DFT results

formula; case; method; remark; core-level shift (CLS) of Si 2p from its mean binding energy inside the pristine (defect-free) amorphous SiO2 [eV]
(001)-oriented monoclinic HfO2 on amorphous SiO2; "Si atom (bonded to 3 O at 1.55 Å; 2.1 Å from the defect's centre; 6.0 Å into the amorphous SiO2 from the interface) at an O vacancy (charge +2; 6.2 Å into the amorphous SiO2 from the interface) in a stack"; HSE06 ΔSCF; "atoms' shifts narrowly missed their lab check; one small model of the interface; includes a wider rearrangement of the stack; atoms move off their sites; the frozen core made Si's shifts 12% too large in test molecules; not converged with the cell's size"; 2.48